Calculations on Ba2N2H in C2/c with PET-OMat-S (machine-learned potential) yield a formation energy per atom of -0.56 eV/atom.